| compound | system | method | electronic energy of the sextet relative to the quartet [eV] |
|---|---|---|---|
| gaseous Cr(acac)2⁻ | quartet, anion of: bis(acetylacetonato)chromium | B2GP-PLYP-D3(BJ)//ωB97X-D3(BJ) | 0.24 |
| gaseous RuS⁻ | quartet, anion of: ruthenium monosulfide | ωB97M-V//ωB97X-D3(BJ) | 0.42 |